Simulation summary

Crystal & Space group & Theory & Re(ε) at 633 nm & Imaginary part of the dielectric constant at a wavelength of 633 nm \\
\hline
hexagonal Mg$_{5}$Pd$_{2}$ & P6$_{3}$/mmc & r2SCAN & -16 & 13 \\
tetragonal SrIr$_{2}$GeSi & P4/nmm & r2SCAN & -6.4 & 14 \\
Ca2IrSi & R3m & r²SCAN+rVV10 & -1.5 & 8.1 \\
tetragonal Ca$_{5}$PtGa$_{2}$ & I4/mcm & r2SCAN & -4.0 & 11 \\
Ti3Cu4Si6 & I4/mmm & r2SCAN & 3.9 & 24 \\
Sc3Mg4Au4 & Immm & r2SCAN & -9.4 & 15 \\
tetragonal HfZr$_{8}$ & I4/mmm & r2SCAN & -5.1 & 17 \\
tetragonal YCu$_{4}$Al$_{8}$Si & I4/mmm & r2SCAN & 4.2 & 17 \\
orthorhombic Ca$_{2}$Ag$_{5}$Al$_{4}$ & Fmmm & r2SCAN & -9.1 & 12 \\
CrRuO4 & Cmmm & r²SCAN+U & 2.8 & 5.0 \\
rhombohedral Y$_{3}$Rh$_{4}$In & R-3m & r2SCAN & -2.9 & 11 \\
WRuB & C2/m & r2SCAN & 15 & 26 \\
orthorhombic Sc$_{3}$IrC$_{4}$ & Immm & r2SCAN & 9.6 & 10 \\
cubic CaLaCuZn & F-43m & r2SCAN & -2.7 & 13 \\
Ta5CrMn4 & P4/mmm & r2SCAN & 17 & 31 \\
monoclinic Zr$_{8}$O$_{3}$N & C2/m & r2SCAN & 1.5 & 17 \\
orthorhombic Ag$_{4}$AuZn$_{2}$ & Pbam & r2SCAN & -21 & 13 \\
BaPd8As4 & I4/m & r2SCAN & -6.4 & 14 \\
CaZnGa & P63/mmc & r2SCAN & -8.9 & 22 \\
orthorhombic MgNi$_{2}$Ga$_{5}$ & Immm & r2SCAN & -6.8 & 27 \\
cubic CoIrP & F-43m & r2SCAN & -0.12 & 22 \\
ZrCo2Ga5 & I4/mmm & r2SCAN & 7.6 & 20 \\
W2Ni3Si & P63/mmc & r2SCAN & 2.8 & 27 \\
hexagonal ScAuGe & P-62m & r2SCAN & 10 & 20 \\